DFT results

| formula | space group | theory | result |
|---|---|---|---|
| LiRhSn | P63/mmc | r2SCAN | density 7.73 g cm⁻³; energy above the lowest-energy combination of other phases 30 meV per atom; cohesive energy 3.93 eV per atom; electronic DOS g(E_F) 0.44 per eV per atom |
| SiS | C2/c | diffusion Monte Carlo on cohesion (with LDA's fixed nodes) | E_coh (DMC) 4.24 eV per atom |